DFT results

Within DFT (r2SCAN), Al10Ba3GeO20 in C2/m (for T = 300 K) is found to have a frequency below which phonons contribute 50% of κ_L in 100 nm grains of 100 cm^-1 and a frequency below which phonons contribute 90% of κ_L in 100 nm grains of 404 cm^-1.
Within r²SCAN+U, Ca2NiMnO6 in P312 (at 300 K) is found to have a frequency below which phonons contribute 50% of κ_L in 100 nm grains of 119 cm^-1 and a frequency below which phonons contribute 90% of κ_L in 100 nm grains of 288 cm^-1.
Within DFT (r2SCAN), WHfCaO6 in P-31c (for T = 300 K) is found to have a frequency below which phonons contribute 50% of κ_L in 100 nm grains of 80 cm^-1 and a frequency below which phonons contribute 90% of κ_L in 100 nm grains of 221 cm^-1.
Ga2Mn3O8 in C2/m (for T = 300 K) was studied in r²SCAN+U, where its frequency below which phonons contribute 50% of κ_L in 100 nm grains equals 95 cm^-1 and its frequency below which phonons contribute 90% of κ_L in 100 nm grains equals 301 cm^-1.
In2Pt2O7 in Fd-3m (for T = 600 K) was studied in DFT (r2SCAN), where its frequency below which phonons contribute 50% of κ_L in 100 nm grains equals 80 cm^-1 and its frequency below which phonons contribute 90% of κ_L in 100 nm grains equals 203 cm^-1.
CuGaCr4Se8 in F-43m (at 300 K) was studied in DFT (r2SCAN), where its frequency below which phonons contribute 50% of κ_L in 100 nm grains equals 63 cm^-1 and its frequency below which phonons contribute 90% of κ_L in 100 nm grains equals 127 cm^-1.
CdHg2MgTe4 in I-42m (for T = 300 K) was studied in r²SCAN+rVV10, where its frequency below which phonons contribute 50% of κ_L in 100 nm grains equals 28 cm^-1 and its frequency below which phonons contribute 90% of κ_L in 100 nm grains equals 69 cm^-1.
Within r²SCAN+U, Co2BaSi2O7 in C2/c (for T = 600 K) is found to have a frequency below which phonons contribute 50% of κ_L in 100 nm grains of 42 cm^-1 and a frequency below which phonons contribute 90% of κ_L in 100 nm grains of 216 cm^-1.
CuBiSe2 in Pnma (for T = 300 K) was studied in r²SCAN+rVV10, where its frequency below which phonons contribute 50% of κ_L in 100 nm grains equals 30 cm^-1 and its frequency below which phonons contribute 90% of κ_L in 100 nm grains equals 66 cm^-1.
sodalite-type Al6Ca4O12Te (for T = 300 K) was studied in DFT (r2SCAN), where its frequency below which phonons contribute 50% of κ_L in 100 nm grains equals 104 cm^-1 and its frequency below which phonons contribute 90% of κ_L in 100 nm grains equals 413 cm^-1.
Within DFT (r2SCAN), ZnCaOS in Cmc2_1 (for T = 600 K) is found to have a frequency below which phonons contribute 50% of κ_L in 100 nm grains of 76 cm^-1 and a frequency below which phonons contribute 90% of κ_L in 100 nm grains of 199 cm^-1.
Within r²SCAN+rVV10, MoWSe3S in P-6m2 (for T = 300 K) is found to have a frequency below which phonons contribute 50% of κ_L in 100 nm grains of 92 cm^-1 and a frequency below which phonons contribute 90% of κ_L in 100 nm grains of 140 cm^-1.
Within r²SCAN+U, V2OF5 in P1 (for T = 600 K) is found to have a frequency below which phonons contribute 50% of κ_L in 100 nm grains of 93 cm^-1 and a frequency below which phonons contribute 90% of κ_L in 100 nm grains of 305 cm^-1.
Within DFT (r2SCAN), PtLa2O4 in Cmce (for T = 600 K) is found to have a frequency below which phonons contribute 50% of κ_L in 100 nm grains of 80 cm^-1 and a frequency below which phonons contribute 90% of κ_L in 100 nm grains of 360 cm^-1.
Within DFT (r2SCAN), MgSrGe in Pnma (for T = 600 K) is found to have a frequency below which phonons contribute 50% of κ_L in 100 nm grains of 62 cm^-1 and a frequency below which phonons contribute 90% of κ_L in 100 nm grains of 112 cm^-1.
IrF4 in Fdd2 (for T = 300 K) was studied in DFT (r2SCAN), where its frequency below which phonons contribute 50% of κ_L in 100 nm grains equals 47 cm^-1 and its frequency below which phonons contribute 90% of κ_L in 100 nm grains equals 125 cm^-1.
Within r²SCAN+rVV10, Cs2AgAuCl6 in I4/mmm (at 300 K) is found to have a frequency below which phonons contribute 50% of κ_L in 100 nm grains of 31 cm^-1 and a frequency below which phonons contribute 90% of κ_L in 100 nm grains of 80 cm^-1.
Within r²SCAN+rVV10, LaKS2 in R-3m (for T = 300 K) is found to have a frequency below which phonons contribute 50% of κ_L in 100 nm grains of 75 cm^-1 and a frequency below which phonons contribute 90% of κ_L in 100 nm grains of 127 cm^-1.
Within DFT (r2SCAN), Al5P3S3 in Pmm2 (for T = 600 K) is found to have a frequency below which phonons contribute 50% of κ_L in 100 nm grains of 104 cm^-1 and a frequency below which phonons contribute 90% of κ_L in 100 nm grains of 226 cm^-1.
MgInGaS4 in I-4 (at 300 K) was studied in DFT (r2SCAN), where its frequency below which phonons contribute 50% of κ_L in 100 nm grains equals 55 cm^-1 and its frequency below which phonons contribute 90% of κ_L in 100 nm grains equals 110 cm^-1.
Within DFT (r2SCAN), PdIn6Ga2O8 in Fm-3m (at 300 K) is found to have a frequency below which phonons contribute 50% of κ_L in 100 nm grains of 71 cm^-1 and a frequency below which phonons contribute 90% of κ_L in 100 nm grains of 143 cm^-1.
Within DFT (r2SCAN), hexagonal LiIO3 (for T = 300 K) is found to have a frequency below which phonons contribute 50% of κ_L in 100 nm grains of 69 cm^-1 and a frequency below which phonons contribute 90% of κ_L in 100 nm grains of 226 cm^-1.
Within DFT (r2SCAN), BiCaO3 in R3 (for T = 300 K) is found to have a frequency below which phonons contribute 50% of κ_L in 100 nm grains of 51 cm^-1 and a frequency below which phonons contribute 90% of κ_L in 100 nm grains of 195 cm^-1.
Within DFT (r2SCAN), MgGeN2 in I-42d (for T = 300 K) is found to have a frequency below which phonons contribute 50% of κ_L in 100 nm grains of 148 cm^-1 and a frequency below which phonons contribute 90% of κ_L in 100 nm grains of 305 cm^-1.